diamond cubic Si (space group #227), B on a lattice site complexed with an interstitial C atom, charge 0, spin 1/2, about C2v symmetry, nucleus: Si with 4 Si at 2.34 to 2.36 Å, 6.57 Å from the atom with the most spin, mean of 4 alike / hybrid DFT (HSE06) (remark: rough, as it's sensitive to the k-mesh; the isotropic part lacks core polarization) / isotropic ²⁹Si hyperfine coupling a -5.45 MHz / axial ²⁹Si hyperfine coupling b (A∥ = a + 2b) -0.42 MHz